Calculated properties

an optimally tuned hybrid with spin-orbit coupling run on K₃Ca₂Y₃Se₈ (space group Pm) finished: calculated band gap = 2.87 eV
PBE run on YZnPO (space group R3̄m) finished: net magnetic moment = 0.00 μB per atom
r2SCAN+rVV10 run on Tl2HgSe4 (space group I-4) finished: formation energy = -0.24 eV per atom
mBJ run on Cs₂CuSb (space group Cmcm) finished: calculated excess of the least direct gap over the band gap in mBJ = 0.11 eV
r2SCAN+U run on CoInCl3 (space group Pnma) finished: net magnetic moment = 0.00 μB per atom
r²SCAN run on V3BN (space group Cmcm) finished: net magnetic moment = 0.00 μB per atom
r²SCAN run on Li₂CoTiO₄ (space group C2) finished: volume = 8.8 Å³ per atom
HSE06 run on ordered Na₀.₅Li₀.₅BaF₃ (space group R3̄) finished: calculated band gap = 8.91 eV
r2SCAN+rVV10 run on UZrO₅ (space group C2/c) finished: density = 6.76 g/cm³, energy above competing phases = 30 meV/atom, cohesive energy = 7.20 eV/atom
r2SCAN+U run on VF3 (space group Fd-3m) finished: density = 2.57 g/cm³, energy above competing phases = 15 meV/atom [lab value: VF3 (hexagonal, R-3c): density 3.363 g/cm³]
r²SCAN run on Cs₂Ta₄O₁₁ (space group P3m1) finished: net magnetic moment = 0.00 μB per atom
r²SCAN run on NaV₂H₆ (space group P4/mmm) finished: volume = 10.4 Å³ per atom
r²SCAN run on K₃Ag₃Bi₂ (space group R3̄m) finished: volume = 32.1 Å³ per atom
PBE run on AlSiB₆ (space group Cmmm) finished: volume = 10.7 Å³ per atom
PBE run on U3Si (space group Pmmn) finished: net magnetic moment = 0.00 μB per atom
r²SCAN run on Lu₂Fe₂₄C (space group P4/mmm) finished: volume = 12.6 Å³ per atom
PBE run on lead iodate (space group C2/c) finished: density = 5.71 g/cm³, cohesive energy = 3.24 eV/atom [lab value: Pb(IO3)2 (orthorhombic, Pbcn): density 6.5 g/cm³ (298 K)]
r²SCAN run on Li₂MnAlN₄ (space group Pc) finished: volume = 10.8 Å³ per atom
r²SCAN run on LiLaIr₂H₆ (space group Fm3̄m) finished: bulk modulus = 129 GPa
r²SCAN run on AlB3O6 (space group C2) finished: formation energy = -2.69 eV per atom
r²SCAN run on Cu3O4 (space group P21/c) finished: density = 5.96 g/cm³, cohesive energy = 3.96 eV/atom, states at Fermi level = 0.35 per eV per atom
r²SCAN run on ordered In₀.₅Al₀.₅SiO₃ (space group Cc) finished: net magnetic moment = 0.00 μB per atom
HSEsol run on ordered RbAlSe₁.₅S₀.₅ (space group C2/c) finished: calculated least direct gap = 3.46 eV, density = 3.64 g/cm³
r²SCAN run on Ti₃Al₄ (space group P6̄m2) finished: formation energy = -0.34 eV per atom